- saddle point for the gas-phase SiH2I2 + BBr3 → SiHBrI2 + BHBr2 ligand-exchange reaction, via the spin-singlet route: ωB97X-D3(BJ) B···H separation in the nascent bond 1.29 angstrom, Mayer bond order (MBO) of the B–H bond being formed 0.48